tetragonal Al₅Ni₄Ta (#123) | LDA | electronic density of states near the Fermi level (within about 0.2 eV) 0.393 states/eV per atom
monoclinic SSbScTe₂ (#8) | LDA | electronic density of states near the Fermi level (within about 0.2 eV) 0.229 states/eV per atom
rhombohedral C₅Hf₄Si (#160) | MS1 | electronic density of states near the Fermi level (within about 0.2 eV) 0.482 states/eV per atom
tetragonal AuIn₅Sc (#123), -1% strain applied along the [001] axis | HLE17 | electronic density of states near the Fermi level (within about 0.2 eV) 0.487 states/eV per atom
Ge2TeSe6 (C2/m) | LDA | electronic density of states near the Fermi level (within about 0.2 eV) 0.166 states/eV per atom
tetragonal FePt₃ (#139), (001) biaxial strain, ε = -1.5% | r²SCAN+SOC | electronic density of states near the Fermi level (within about 0.2 eV) 0.793 states/eV per atom | max. atomic spin moment ms 3.373 μB | highest atom-resolved orbital moment mL in absolute value 0.083 μB [expt.: unstrained FePt3 (Cu3Au type, Pm-3m): ordered moment = 3.3 μB (for Fe, atomically ordered, neutron diffraction)]
LaPtSn (F-43m) | PBEsol | electronic density of states near the Fermi level (within about 0.2 eV) 1.851 states/eV per atom | mean Fermi velocity ⟨vF⟩ 1.728 10⁵ m/s
hexagonal AuSbZn (#186), +3% biaxial strain in (0001), no Poisson relaxation | HSE06 | electronic density of states near the Fermi level (within about 0.2 eV) 0.243 states/eV per atom
hexagonal GaHfNi (#189), (0001) biaxial strain, ε = +1.5% | MVS | electronic density of states near the Fermi level (within about 0.2 eV) 0.275 states/eV per atom
MnTe (P4/nmm) | LDA (remark: not the ground state) | electronic density of states near the Fermi level (within about 0.2 eV) 0.835 states/eV per atom | spin polarisation in the vicinity of the Fermi level 47.85 % | max. atomic spin moment ms 1.650 μB [expt.: MnTe (NiAs type, P63/mmc): ordered moment = 5 μB (for Mn)]
CaCoNiGe2 (I-4m2), -3% biaxial strain in the (001) plane | PBEsol | electronic density of states near the Fermi level (within about 0.2 eV) 0.711 states/eV per atom | max. atomic spin moment ms 0.059 μB | E_strain 11.55 meV/atom | average in-plane normal stress (+ tensile, − compressive) -3.629 GPa
L12-ordered CoPt₃ | PBEsol | electronic density of states near the Fermi level (within about 0.2 eV) 1.369 states/eV per atom | mean Fermi velocity ⟨vF⟩ 3.365 10⁵ m/s | spin polarisation in the vicinity of the Fermi level -39.89 % | max. atomic spin moment ms 1.903 μB | MCA energy (positive for easy-axis anisotropy) 0.000 meV/atom | magnetocrystalline anisotropy energy per unit volume (positive values favor an easy axis) 0.000 MJ/m³ [expt.: ordered moment = 1.64 μB (Cu3Au type, for Co, atomically ordered); Co0.25Pt0.75 (alloy, disordered fcc, Fm-3m): magnetic anisotropy constant = 0.25 MJ/m³ (perpendicular anisotropy energy, (111)-textured 200 Å-class film grown at 200 °C on Pt underlayer)]
hexagonal AsC₂Hf₄Mg (#187), +0.8% strain applied along the [0001] axis | r2SCAN | electronic density of states near the Fermi level (within about 0.2 eV) 0.512 states/eV per atom | E_strain 0.664 meV/atom | uniaxial stress (tension positive) 1.540 GPa
Ag2InBi2 (P21/m) | r2SCAN (remark: doubtful) | electronic density of states near the Fermi level (within about 0.2 eV) 0.410 states/eV per atom
LiZnIn (C2/m) | LDA | electronic density of states near the Fermi level (within about 0.2 eV) 0.218 states/eV per atom
PtAg2Au2 (Cm), on the lattice of PtCd2Ag2 | r2SCAN | electronic density of states near the Fermi level (within about 0.2 eV) 0.295 states/eV per atom
tetragonal PdTa (#129) | MN12-SX | electronic density of states near the Fermi level (within about 0.2 eV) 0.359 states/eV per atom | mean Fermi velocity ⟨vF⟩ 6.872 10⁵ m/s
orthorhombic Pd₃S (#63), (010) biaxial strain, ε = +1% | HSE06 | electronic density of states near the Fermi level (within about 0.2 eV) 0.202 states/eV per atom
rhombohedral ordered Ta₀.₅Nb₀.₅Te₂ (#160) | LDA | electronic density of states near the Fermi level (within about 0.2 eV) 0.665 states/eV per atom
orthorhombic Al₂BP₄Sc (#44), lattice fixed to that of GaAl₂BP₄ | HSE06 | electronic density of states near the Fermi level (within about 0.2 eV) 0.146 states/eV per atom
Cu3Se2 (R32), +3.6% biaxial strain in the (0001) plane | AM05 | electronic density of states near the Fermi level (within about 0.2 eV) 0.670 states/eV per atom
NbMn4Co (F-43m) | r2SCAN | electronic density of states near the Fermi level (within about 0.2 eV) 0.707 states/eV per atom | spin polarisation in the vicinity of the Fermi level 24.13 % | max. atomic spin moment ms 2.291 μB
monoclinic Bi₂O₆RuTi (#12), at a pressure of 8 GPa | r2SCAN | electronic density of states near the Fermi level (within about 0.2 eV) 0.300 states/eV per atom
monoclinic AgBiNi₃Sn₂ (#8) | r2SCAN | electronic density of states near the Fermi level (within about 0.2 eV) 0.505 states/eV per atom